Mo1 Pt1 S6 Sn1 (P312) was studied in HSE06, where its calculated smallest direct gap equals 0.510 eV.

Within MS-B86bl, neutral antisite Al on the P sublattice in Al1 As1 In1 P1 (P-4m2) (32-atom cell, from the pure elements) (remark: doubtful) is found to have a formation energy of 3.18 eV.

Within HISS, a (1 0 0)-oriented Al2 Au2 Zr1 surface (P4/nmm) (4.1 Å film) is found to have a density of states within about 0.2 eV of the Fermi level of 0.547 states/eV per atom.

A neutral O vacancy (site 3 of 3) in Mg1 O6 Y2 Zr1 (P2$_{1}$/c) (40-atom cell) was studied in r2SCAN, where its mean outward shift of the defect site's first shell of neighbours equals 0.026 Å and its largest shift of a host atom equals 0.104 Å.

A film with its surfaces parallel to the (110) planes of Ga1 Ni1 Sc2 (about 9 Å thick (on the ordered crystal's own axes), with Co for the outermost Ni) was studied in PBEsol, where its mean distance to the nearest neighbour equals 2.623 Å, its height between the outermost atoms equals 6.878 Å and its distance from a replaced site to the nearest atom of the rest of the film equals 2.440 Å.

Within r2SCAN, a two-dimensional structure of C2 Mn1 O6 (R-3) (1 layer) is found to have an electron affinity of 5.72 eV.

a (1 0 0)-oriented Ag1 Pd2 Ti2 surface (P4/mbm) (11.1 Å film) was studied in HSE06 (remark: doubtful: it includes the strain energy of another functional's geometry), where its surface energy equals 1.96 J/m2.

Within r2SCAN, C6 Mo2 Ti3 W1 (C2/m) is found to have a lattice constant a of 10.23 Å, a lattice constant b of 3.055 Å, a lattice constant c of 8.666 Å, a density of 8.040 g/cm³, a mean distance to the nearest neighbour of 2.150 Å and a β of the conventional cell of 115.6 °.

Within HSE06, Fe1 Mn4 Ni5 (C2/m) is found to have a net magnetic moment of 2.41 μB/atom.

a (1 0 0)-oriented Ga2 V3 surface (P4/mbm) (6.5 Å film) was studied in HISS, where its calculated band gap equals 0.00 eV.

Sc4Pt3Ge (Pmm2) was studied in LDA, where its density of states within about 0.4 eV of the Fermi level equals 0.696 states/eV per atom.

a (11-20)-oriented Au3 Zn1 surface (P-6m2) (8.7 Å film) was studied in HSEsol, where its work function equals 4.76 eV.

a (1 1 0)-oriented C5 Ta2 V1 W2 surface (I4/mmm) (6.5 Å film) was studied in PBEsol, where its calculated band gap equals 0.00 eV.

Within HSE06, C2 Fe7 In1 (Fm-3m) is found to have a calculated band gap of 0.00 eV.

Within HSE12, a two-dimensional structure of Cl1 Sb1 Se1 (P3m1) (3 layers) (remark: doubtful) is found to have an electron affinity of 4.21 eV.

a (11-20)-oriented Hg1 S2 Zr1 surface (R-3m) (5.4 Å film) was studied in SG4 (remark: doubtful: it includes the strain energy of another functional's geometry), where its surface energy equals 0.66 J/m2.